Simulation summary

At the r²SCAN level, wurtzite GaN with In on 4.17% of the cation sites (stress-free, one quasi-random Ga46In2N48 cell, uniform polarization reversal through the layered hexagonal structure) (remark: not checked against measurements) shows a ferroelectric switching barrier of 488.4 meV per formula unit, a ΔE(reversed − initial), same dopant site occupancy of 0.0 meV per formula unit and a ½ΔP on switching, c-axis component of 132.2 μC cm⁻².
According to GGA-PBEsol, wurtzite-type Al0.75Sc0.25N with gallium substituted on 16.7% of the cation sites (biaxially strained (+3%) (0001) film, single Al28Sc12Ga8N48 SQS, coherent polarization reversal through the layered hexagonal phase) (remark: not checked against measurements) has a ferroelectric switching barrier of 121.1 meV per formula unit and a ΔE(reversed − initial), same dopant site occupancy of 3.8 meV per formula unit.
At the HSE06 on r2SCAN+rVV10 geometries level, Pca2₁ Hf0.5Zr0.5O2 with Sc on 6.25% and Ta on 6.25% of the cation sites (zero stress, single Hf14Zr14Sc2Ta2O64 SQS, lowest-energy unconstrained switching path found, 32 f.u. reversed) (remark: not checked against measurements) shows a ferroelectric switching barrier of 65.9 meV per formula unit.
According to r2SCAN+rVV10, beryllium-doped ZrO2 in the polar Pca2_1 phase, Be on 6.25% of cation sites with compensating V_O on 3.12% of O sites (zero stress, single Zr30Be2O62 SQS, lowest-energy unconstrained switching path found, 32 f.u. reversed) (remark: not checked against measurements) has a ferroelectric switching barrier of 52.4 meV per formula unit.
At the r2SCAN+rVV10 level, wurtzite-structure AlN containing 25 at.% zinc and 12.5 at.% vanadium relative to total cations (σ = 0, Al30Zn12V6N48 SQS (one configuration), homogeneous P reversal, wurtzite → h-BN-like → inverted wurtzite) (remark: not checked against measurements) shows a ferroelectric switching barrier of 182.2 meV per formula unit, a ΔE(reversed − initial), same dopant site occupancy of -4.2 meV per formula unit and a ½ΔP on switching, c-axis component of 133.2 μC cm⁻².
According to r²SCAN, cadmium-doped HfO2 in the polar Pca2_1 phase, Cd on 6.25% of cation sites with compensating V_O on 3.12% of O sites (zero stress, single Hf30Cd2O62 SQS, homogeneous polarization switching via the tetragonal phase) (remark: not checked against measurements; the tetragonal structure is distorted) has a ferroelectric switching barrier of 57.2 meV per formula unit, a ΔE(reversed − initial), same dopant site occupancy of 30.8 meV per formula unit and a ½ΔP on switching, c-axis component of 44.5 μC cm⁻².
According to LDA, polar o-Hf0.5Zr0.5O2 with 12.5% of the cations replaced by Sn (zero stress, single Hf14Zr14Sn4O64 SQS, lowest-energy unconstrained switching path found, 32 f.u. reversed) (remark: not checked against measurements; the saddle is unconfirmed) has a ferroelectric switching barrier of 42.8 meV per formula unit.
According to GGA-PBEsol, dysprosium-doped HfO2 in the polar Pca2_1 phase, Dy on 6.25% of cation sites with compensating V_O on 1.56% of O sites (zero external stress, single Hf30Dy2O63 SQS cell, concerted ferroelectric switching by O migration across the cation layers via Pbcm) (remark: not checked against measurements) has a ferroelectric switching barrier of 163.1 meV per formula unit, a ΔE(reversed − initial), same dopant site occupancy of 3.1 meV per formula unit and a ½ΔP on switching, c-axis component of 67.0 μC cm⁻².
At the GGA-PBEsol level, wurtzite-structure GaN containing 16.7 at.% calcium and 16.7 at.% germanium relative to total cations (σ = 0, Ga32Ca8Ge8N48 SQS (one configuration), homogeneous P reversal, wurtzite → h-BN-like → inverted wurtzite) (remark: not checked against measurements) shows a ferroelectric switching barrier of 359.4 meV per formula unit, a ΔE(reversed − initial), same dopant site occupancy of -1.2 meV per formula unit and a ½ΔP on switching, c-axis component of 125.1 μC cm⁻².
According to HSE06 on r2SCAN+rVV10 geometries, magnesium-doped Hf0.5Zr0.5O2 in the polar Pca2_1 phase, Mg on 3.12% of cation sites with compensating V_O on 1.56% of O sites ((001) epitaxial film, biaxial strain of -2%, alloy modelled by one Zr16Hf15MgO63 SQS, spatially uniform switching by oxygen transit through the metal planes, via Pbcm) (remark: not checked against measurements) has a ferroelectric switching barrier of 149.4 meV per formula unit.
At the r²SCAN level, wurtzite GaN with Zn on 6.25% of the cation sites and compensating vacancies on 2.08% of the N sites (zero stress, single Ga45Zn3N47 SQS, lowest-energy unconstrained switching path found, 48 f.u. reversed) (remark: not checked against measurements) shows a ferroelectric switching barrier of 103.9 meV per formula unit.
According to LDA, gadolinium-doped Hf0.5Zr0.5O2 in the polar Pca2_1 phase, Gd on 6.25% of cation sites with compensating V_O on 1.56% of O sites ((001) epitaxial film, biaxial strain of +1%, alloy modelled by one Hf15Zr15Gd2O63 SQS, spatially uniform switching by oxygen transit through the metal planes, via Pbcm) (remark: not checked against measurements) has a ferroelectric switching barrier of 143.2 meV per formula unit, a ΔE(reversed − initial), same dopant site occupancy of 3.7 meV per formula unit and a ½ΔP on switching, c-axis component of 66.4 μC cm⁻².
At the r²SCAN level, polar orthorhombic (Pca21) HfO2 with Ti on 18.8% of the cation sites (stress-free, one quasi-random Hf26Ti6O64 cell, uniform polarization reversal with the polar and spacer layers swapping roles) (remark: not checked against measurements) shows a ferroelectric switching barrier of 13.0 meV per formula unit, a ΔE(reversed − initial), same dopant site occupancy of -11.6 meV per formula unit and a ½ΔP on switching, c-axis component of 43.5 μC cm⁻².
According to HSE06 on r2SCAN+rVV10 geometries, polar orthorhombic (Pca21) HfO2 with Al on 6.25% of the cation sites and compensating vacancies on 1.56% of the O sites ((111) film at +1% biaxial strain, one quasi-random Hf30Al2O63 cell, uniform polarization reversal with the polar and spacer layers swapping roles) (remark: not checked against measurements; may be too low, as this method's own top may lie elsewhere) has a ferroelectric switching barrier of 33.2 meV per formula unit.
At the r2SCAN+rVV10 level, Hf0.5Zr0.5O2 (Pca2₁) (-1% biaxially strained (111) film, disorder represented by a single Hf16Zr16O64 SQS, concerted polarization flip, polar and spacer layers exchanging roles) (remark: not checked against measurements) shows a ferroelectric switching barrier of 59.8 meV per formula unit, a ½ΔP on switching, c-axis component of 55.8 μC cm⁻² and an out-of-plane component of the spontaneous polarization (P_s) of 32.9 μC cm⁻².
According to r²SCAN, wurtzite-type GaN with indium substituted on 33.3% of the cation sites (biaxially strained (-3%) (0001) film, single Ga32In16N48 SQS, coherent polarization reversal through the layered hexagonal phase) (remark: not checked against measurements) has a ferroelectric switching barrier of 601.7 meV per formula unit, a ΔE(reversed − initial), same dopant site occupancy of 0.2 meV per formula unit and a ½ΔP on switching, c-axis component of 136.2 μC cm⁻².
At the LDA level, wurtzite-type AlN with lutetium substituted on 25% of the cation sites (σ = 0, Al36Lu12N48 SQS (one configuration), homogeneous P reversal, wurtzite → h-BN-like → inverted wurtzite) (remark: not checked against measurements) shows a ferroelectric switching barrier of 149.2 meV per formula unit, a ΔE(reversed − initial), same dopant site occupancy of 7.0 meV per formula unit and a ½ΔP on switching, c-axis component of 115.7 μC cm⁻².
According to HSE06 on r2SCAN+rVV10 geometries, wurtzite-structure AlN containing 4.17 at.% strontium and 4.17 at.% tin relative to total cations (σ = 0, Al44Sr2Sn2N48 SQS (one configuration), homogeneous P reversal, wurtzite → h-BN-like → inverted wurtzite) (remark: not checked against measurements) has a ferroelectric switching barrier of 267.2 meV per formula unit.
At the r²SCAN level, wurtzite-type Al0.67Sc0.33N with lanthanum substituted on 8.33% of the cation sites (zero stress, single Al28Sc16La4N48 SQS, lowest-energy unconstrained switching path found, 48 f.u. reversed) (remark: not checked against measurements) shows a ferroelectric switching barrier of 55.1 meV per formula unit.
At the r2SCAN+rVV10 level, Si-doped wurtzite AlN with Si on 6.25% of cation sites and charge-compensating vacancies on 2.08% of cation sites (σ = 0, Al44Si3N48 SQS (one configuration), homogeneous P reversal, wurtzite → h-BN-like → inverted wurtzite) (remark: not checked against measurements) shows a ferroelectric switching barrier of 220.1 meV per formula unit, a ΔE(reversed − initial), same dopant site occupancy of -0.3 meV per formula unit and a ½ΔP on switching, c-axis component of 136.7 μC cm⁻².
According to r²SCAN, polar orthorhombic (Pca21) HfO2 with La on 3.12% of the cation sites and F on 1.56% of the anion sites (stress-free, one quasi-random Hf31LaO63F cell, lowest unconstrained path found for polarization reversal in 32 formula units) (remark: not checked against measurements) has a ferroelectric switching barrier of 64.3 meV per formula unit.
According to r2SCAN+rVV10, ZrO2 (polar orthorhombic, Pca2_1) co-doped with Y on 6.25% and Si on 3.12% of cation sites, with charge-compensating vacancies on 1.56% of the O sublattice (zero external stress, single Zr29Y2SiO63 SQS cell, concerted ferroelectric switching by O migration across the cation layers via Pbcm) (remark: not checked against measurements) has a ferroelectric switching barrier of 124.5 meV per formula unit, a ΔE(reversed − initial), same dopant site occupancy of 9.6 meV per formula unit and a ½ΔP on switching, c-axis component of 71.5 μC cm⁻².
At the r2SCAN+rVV10 level, polar orthorhombic (Pca21) Hf0.5Zr0.5O2 with S on 3.12% of the anion sites (zero stress, single Hf16Zr16O62S2 SQS, lowest-energy unconstrained switching path found, 32 f.u. reversed) (remark: not checked against measurements) shows a ferroelectric switching barrier of 38.0 meV per formula unit.
According to r2SCAN+rVV10, polar orthorhombic HfO2 (space group Pca2_1) with 3.12% of the cations replaced by Nb and 1.56% of the anions replaced by N (zero stress, single Hf31NbO63N SQS, homogeneous polarization switching via the tetragonal phase) (remark: not checked against measurements) has a ferroelectric switching barrier of 83.5 meV per formula unit, a ΔE(reversed − initial), same dopant site occupancy of -0.9 meV per formula unit and a ½ΔP on switching, c-axis component of 53.9 μC cm⁻².